DFT results

MgPt5As in P4/mmm, magnesium-site cadmium (Cd(Mg)), sublattice concentration 1/4; hybrid DFT (HSE06) (remark: doubtful: it includes the strain energy of another functional's geometry); substitution energy E_sub 1.78 eV
ordered Mg0.25Zn0.75S in Cm, zinc-site mercury (Hg(Zn)) (site 1 of 3), sublattice concentration 1/12; DFT-PBEsol; substitution energy E_sub 1.33 eV
Ni3In in P63/mmc, indium-site gold (Au(In)), sublattice concentration 1/6; BEEF-vdW (remark: doubtful: it includes the strain energy of another functional's geometry); substitution energy E_sub 0.90 eV
NbW3S3Se5 in Pm, As substituting for S (site 2 of 3), 1 in 6; rev-vdW-DF2; substitution energy E_sub 2.20 eV